compound, system, functional, average of the Hf–O(alcohol) bond lengths [Å], average Hf–O(carboxyl) bond length [Å], average Hf–OH₂ bond length [Å], H-bond count with outer waters (solute as donor), number of hydrogen bonds accepted from outer-sphere water molecules
[Hf(C4H3O6)(H2O)5]+ in water, "dodecahedral, singlet, ligand bound by 1 alcohol O and 2 carboxyl O, protonated at alcohol O; ligand, in any protonation state: L-tartrate", B3LYP-D4/C-PCM with 12 explicit outer waters, 2.099, 2.226, 2.246, 10, 5